Computed values

## Ta at a Σ = 5 (001) twist boundary in bcc Mo, Mo substitutional site, 3.4 Å off the boundary plane, 1 solute/0.99 nm²
r2SCAN results
remark: this method missed its lab check
impurity segregation energy with respect to the substitutional position in bulk Mo (negative = attractive): 0.11 eV